Computed values

- Nb cluster with 4 atoms on Ag(111), lowest-energy structure lying parallel to the surface: r²SCAN+rVV10 minimum intra-cluster Nb-Nb bond length 2.37 angstrom, shortest distance to a surface Ag atom 2.76 angstrom, Bader net charge on the supported cluster (positive = electron-deficient) 1.27 e, net Hirshfeld spin moment of the cluster 0.8 μ_B, adhesion energy of the cluster to the support, without cluster relaxation energy (positive = attractive) 7.05 eV
- a 2-atom Nb cluster on bare C54-TiSi2(001), lowest form found, including any reaction with the surface: r²SCAN+rVV10 (remark: may include a change of the surface itself; it reacts with the surface, and a lower structure may well be missing; the thin slab distorts; the surface is metastable, as it has a lower form) minimum intra-cluster Nb-Nb bond length 3.13 angstrom, shortest distance to a surface Si atom 2.41 angstrom, Bader net charge on the supported cluster (positive = electron-deficient) 1.16 e, net Hirshfeld spin moment of the cluster 0.0 μ_B, adhesion energy of the cluster to the support, without cluster relaxation energy (positive = attractive) 12.26 eV
- Nb_3/AlN(10-10) (clean surface), lowest-energy structure lying parallel to the surface: r²SCAN+rVV10 (remark: the flat form isn't level) minimum intra-cluster Nb-Nb bond length 2.38 angstrom, shortest distance to a surface N atom 2.11 angstrom, Bader net charge on the supported cluster (positive = electron-deficient) 0.90 e, net Hirshfeld spin moment of the cluster 1.0 μ_B, adhesion energy of the cluster to the support, without cluster relaxation energy (positive = attractive) 9.79 eV
- a 6-atom Nb cluster on Ta(110), lowest heaped or upright form: r²SCAN+rVV10 minimum intra-cluster Nb-Nb bond length 2.55 angstrom, shortest distance to a surface Ta atom 2.59 angstrom, Bader net charge on the supported cluster (positive = electron-deficient) -0.24 e, net Hirshfeld spin moment of the cluster 0.0 μ_B, adhesion energy of the cluster to the support, without cluster relaxation energy (positive = attractive) 20.43 eV
- cluster of 2 Nb atoms on the bare monoclinic HfO2(-111) surface, lowest-energy structure lying parallel to the surface: r²SCAN+rVV10 minimum intra-cluster Nb-Nb bond length 2.25 angstrom, shortest distance to a surface O atom 2.08 angstrom, Bader net charge on the supported cluster (positive = electron-deficient) 0.60 e, net Hirshfeld spin moment of the cluster 1.9 μ_B, adhesion energy of the cluster to the support, without cluster relaxation energy (positive = attractive) 4.73 eV